First-principles data

With MS0, we obtain for YZrF6 (Fm-3m, No. 225) a formation energy per atom of -3.72 eV atom⁻¹.
With HSE06, we obtain for TiCuAl2 (P4/mmm, No. 123) a bulk modulus of 122 GPa.
Calculations on CsIrTe2 (P63/mmc, No. 194) with PBEsol yield a cell volume per atom of 29.8 A^3/atom.
With r²SCAN, we obtain for GeC (Ama2, No. 40) a near-Fermi-level density of states (DOS, window half-width ≈ 0.4 eV) of 0.213 states/eV per atom and a frequency of the highest optical mode at Γ in the computed cell of 1377 cm-1.
With r²SCAN, we obtain for ScInCdSe3 (Cmcm) (on the lattice of ScInZnSe3) a one-third of the trace of the high-frequency dielectric tensor of 10.12 and a directionally averaged long-wavelength refractive index of 3.181.
Calculations on Na2LaBiTe4 (P2/m, No. 10) with MS2 yield a formation energy per atom of -1.00 eV atom⁻¹.
Calculations on BaSrBiBr (R-3m, No. 166) with r²SCAN yield a formation energy per atom of -1.71 eV atom⁻¹.
Calculations on CdB2PbO6 (R-3, No. 148) with r2SCAN+rVV10 yield a directional harmonic mean hole mass ⟨1/mh*⟩⁻¹ of 1.472 m0.